First-principles data

Within r2SCAN+rVV10, BaCaCdSb2 (space group #36) is found to have a volume of 32.8 Å³/atom.
Within rev-vdW-DF2, BaBi2Te4 (space group R-3m) is found to have a volume of 37.2 Å³/atom.
Within r2SCAN, Ta4Co4Si7 (space group #139) is found to have a density of 10.04 g/cm³, an energy above competing phases of -4 meV/atom, a cohesive energy of 6.14 eV/atom and a states at Fermi level of 0.48 per eV per atom.
Within r2SCAN, K2Sr8O9 (space group #166) is found to have a net moment of 0.00 μB/atom.
Within r2SCAN, MnMo2N3 (space group #123) is found to have a largest atomic moment of 2.20 μB, a magnetisation of 0.00 T, a size of the spin polarisation at Fermi level of 0.0 % and a lead of parallel spins over the best other order of -42.6 meV per magnetic atom.
Within r2SCAN, Li3SbO4 (space group #63) is found to have a density of 4.60 g/cm³, an energy above competing phases of 78 meV/atom and a cohesive energy of 4.27 eV/atom.
Within r2SCAN, TiBeAs (space group I4/mmm) is found to have a bulk modulus of 133 GPa.
Within r2SCAN, Cs2Cr3SbTe2 (space group #38) is found to have an energy of formation of -0.53 eV/atom.
Within G₀W₀@r2SCAN, CsLiS (space group #198) (start: r²SCAN) is found to have a least direct gap by G0W0 from r2SCAN of 5.01 eV and an excess of the least direct gap over the band gap by G0W0 from r2SCAN of 0.07 eV.
Within r2SCAN, K2Pd3Se4 (space group #69) is found to have a theoretical band gap of 0.84 eV.
Within r2SCAN+U, LiVO2F2 (space group #13) is found to have a volume of 10.6 Å³/atom.
UTi6P (space group #200) was studied in r2SCAN, where its net moment equals 0.00 μB/atom.